First-principles data

When the complex formed by a Si dopant on a Ga site and the Ga vacancy in zinc-blende GaAs (defect charge -1, electron spin 1/2, point symmetry ~C1) is calculated with hybrid DFT (HSE06), the net spin on all the As atoms is 0.86 electrons, the net spin on all the Ga atoms is 0.14 electrons and the net spin on all the Si atoms is 0.00 electrons.